monoclinic BiMoO₃ [P2₁/c, No. 14] by r2SCAN+rVV10 (remark: the magnetic order is undecided) → magnetic moment 0.02 Bohr magnetons per atom
TcFe2Co [Cmcm] by PBEsol → magnetic moment 0.00 Bohr magnetons per atom
tetragonal CuFe₂O₂F₄ [P4₂/mnm, No. 136] by r2SCAN+rVV10 → magnetic moment 0.00 Bohr magnetons per atom
tetragonal CaB₂C₂ [I4/mcm, No. 140] by r2SCAN+rVV10 → magnetic moment 0.00 Bohr magnetons per atom
Zn2Ga2O5 [C2221] by r2SCAN → magnetic moment 0.00 Bohr magnetons per atom
Y7Co5Ni12 [P-3m1] by PBEsol (remark: the magnetic order is undecided) → magnetic moment 0.00 Bohr magnetons per atom
tetragonal ScAsO₄ [I4₁/a, No. 88] by r2SCAN → magnetic moment 0.00 Bohr magnetons per atom
trigonal InGeSi [P3̄, No. 147] by r2SCAN → magnetic moment 0.00 Bohr magnetons per atom
monoclinic CuZrO₃ [P2₁/m, No. 11] by r2SCAN → magnetic moment 0.00 Bohr magnetons per atom
orthorhombic Ti₁₁B₁₈C₂ [Immm, No. 71] by r2SCAN → magnetic moment 0.00 Bohr magnetons per atom
hexagonal SrPtAs [P6₃/mmc, No. 194] by r2SCAN → magnetic moment 0.00 Bohr magnetons per atom
rhombohedral BeGeO₃ [R3̄c, No. 167] by r2SCAN → magnetic moment 0.00 Bohr magnetons per atom
Heusler Co2FeIn [Fm-3m] by r2SCAN → magnetic moment 1.38 Bohr magnetons per atom
monoclinic Ba₂Ru₂ZnSb₄ [Cm, No. 8] by r2SCAN → magnetic moment 0.00 Bohr magnetons per atom
monoclinic CuFeO(AsO₄) [C2/c, No. 15] by r2SCAN → magnetic moment 0.00 Bohr magnetons per atom
orthorhombic Ni₂P₂O₇ [Fdd2, No. 43] by r2SCAN+U → magnetic moment 0.00 Bohr magnetons per atom